Computed values

Task: estimate the r2SCAN+rVV10 result for a loss peak (mostly the O-H stretch of weakly hydrogen-bonded OH bonded to Si; the lower in wavenumber of 2 such) in the infrared difference spectrum (after less before, reacting groups only, field normal to the surface, 20 cm-1 line width) of the step O-H* + SiH3(NiPr2) → O-SiH3* + HNiPr2 on α-cristobalite SiO2(101) with 4.9 single silanols per nm² (1.6 nm² cell) (remark: not checked against measurements; the product may have lower forms).
Answer: loss of infrared intensity per cell, expressed as that of a single line of equal height 18 km/mol